Calculated properties

ωB97X-D3(BJ) run on product complex of the gas-phase protolysis Pt(MeCp)(CH3)3 + HBr → Pt(CH3)3Br + MeCpH, singlet; MeCpH: 1-methylcyclopentadiene finished: entropy at 298 K and 1 bar relative to the separated reactants = -146.5 J/(mol K), total Hirshfeld charge on the first reactant's atoms = 0.33 e
r2SCAN run on MgZn7Se8 (space group F-43m), Si on Se's site, an ordered alloy, on the 16e site with 4 Zn neighbours at a mean 2.47 Å finished: distance from the Si atom to its nearest neighbour, Zn (charge -1) = 2.32 Å, displacement of the Si atom from the lattice site (charge -1) = 0.07 Å, distance from the Si atom to its nearest neighbour, Zn (charge -2) = 2.29 Å, displacement of the Si atom from the lattice site (charge -2) = 0.02 Å
G0W0@ωB97X-D3(BJ)//ωB97X-D3(BJ) run on gaseous Te(SiMe3)2, name: bis(trimethylsilyl)tellurium finished: binding energy of occupied level 1 (counted from the highest, with levels of like energy grouped) = 7.7 eV
r²SCAN ΔSCF on r²SCAN+rVV10 geometries run on bare zinc-blende ZnS(110), surface S atom (bonded to 3 O of the adsorbate; 1.1 Å above the adsorbate-free surface's top heavy atom) beside reacted O3 (split into 3 × O (on S and Zn)), surface coverage 0.82 nm⁻² (remark: its lab check passed, but had no case like this; other products may be lower) finished: core-level S 2p3/2 binding energy (from the vacuum level of the adsorbate-free surface, calibrated to one measured line) = 172.11 eV, core-level S 2p3/2 binding-energy shift (relative to the substrate's own line) = 5.03 eV, initial-state part of the S 2p3/2 shift (relative to the substrate's own line) = 3.60 eV, final-state (screening) part of the S 2p3/2 shift (relative to the substrate's own line) = 1.43 eV
harmonic transition-state theory on rev-vdW-DF2 run on CH2N* dissociating to CH2* + N* on Al/Cu-terminated η2-CuAl(001) (b < c < a) (remark: this method missed its lab check on barriers; a structure isn't fully relaxed) finished: log10 of the forward rate constant in s⁻¹ (200 °C) = -6.2, log10 of the forward rate constant in s⁻¹ (300 °C) = -2.8, log10 of the forward rate constant in s⁻¹ (400 °C) = -0.4
optB88-vdW//rev-vdW-DF2 run on reaction Ni(CH3N(CH3)CH2C(CH3)O)(dmap)* → Ni(dmap)* + CH3N(CH3)CH2C(CH3)O* on Al-terminated Ni2Al3(10-11), dmap: 1-dimethylamino-2-propoxide (remark: the same calculation in rev-vdW-DF2 missed its lab check; a bond is so stretched that an adsorbate may be little more than its pieces) finished: activation barrier from the adsorbed reactant = 0.91 eV
PBEsol (partly with r²SCAN force constants) + T-matrix run on zincblende BP (space group F-43m), As_B defect, +1 charge state with 1 unpaired e⁻ (remark: not checked against measurements; leaves out scattering by the defect's spin or reorientation; from a small supercell, whose images affect the defect strongly) finished: lowest resonant phonon-scattering frequency (sharp or broad, from the scattering phase shifts) = 3.8 THz
HSE06-D3(BJ)//r²SCAN+rVV10 with a ωB97M-V cluster correction run on silicon (110) passivated with hydrogen except at the sites involved, reaction SnCl3* + H* → SnCl2* + HCl(g) (elimination from an adsorbed fragment; the group's Cl leaves with the other site's H, and its Sn atom bonds to that site) at two bonded surface atoms (Ge-SnCl3 and Ge-H), lateral cell size 1.25 nm² (remark: not checked against measurements) finished: reaction energy (to the separated products) = 2.29 eV, reaction energy (to the adsorbed products, before desorption) = 2.15 eV, desorption energy of the gaseous product = 0.14 eV
PBEsol ΔSCF on r²SCAN+rVV10 geometries run on bare Co(0001), W atom (in F5W; bonded to 5 F, and to Co of the surface) of the adsorbed product of the step WF6 → WF5* + F*, coverage 1.19 per nm² (remark: not checked against measurements; the product may have lower forms; about the mean of a spin-split line; less sure for a transition metal in a compound) finished: core-level W 4f7/2 binding-energy shift (relative to W bonded to 6 F in gaseous WF6, after adding the adsorbate-free surface's work function) = -6.42 eV
HSE06 run on zircon (ZrSiO4), La_Zr–V_O center, charge 0, spin 1/2, about Cs symmetry, nucleus: Si with 3 O at 1.61 to 1.62 Å, with the most spin (remark: this charge is never the stable one) finished: net spin on the atom (in its Voronoi cell) = 0.548 electrons, net s spin on the atom (in its PAW sphere) = 0.059 electrons, net p spin on the atom (in its PAW sphere) = 0.117 electrons, net d spin on the atom (in its PAW sphere) = 0.028 electrons
optB88-vdW on rev-vdW-DF2 geometries run on clean Au(111) single-crystal surface, ordered monolayer of the amine C8H19N (R-NH2 → RNH2*, R = octyl), molecules packed at 5.49 per nm², 2 to a cell (remark: this kind of calculation missed its lab check; such changes were mostly too negative; noisy by about 0.05 eV; without the herringbone reconstruction; not every molecule is bonded to the surface) finished: change in work function on coating = -2.12 eV
B3LYP-D4/C-PCM run on the first intermediate in the aqueous cleavage of the Ge-Ge bond of Ge(OGeH3)2(GeH3)-GeH3 (a cluster model of germanium under its native oxide) by HF, 3 further explicit waters, etchant at 1 mol/L, associative path; at this point: adduct finished: Ge-Ge distance (bond to the leaving group) = 2.443 Å, Ge-F distance (new bond) = 2.047 Å, angle between the new bond and the bond to the leaving group = 85 degrees